Simulation summary

- NaFe$_2$BiO$_6$ (space group R3): r²SCAN (remark: doubtful: the gap is so narrow that the bands may be crossed or inverted) calculated bandgap 0.1 eV
- Zr$_2$Nb$_2$AlGa (space group Cmcm): GGA-PBEsol density of electronic states g(E) within roughly 0.4 eV on either side of the Fermi level 0.793 states/eV per atom, max. Γ phonon freq. (computed cell) 339.0 cm-1